According to DFT-PBEsol, Ge$_4$Se$_3$S in Cm, monoclinic has a mean distance from the Ge site to its first shell of neighbours of 2.620 Å.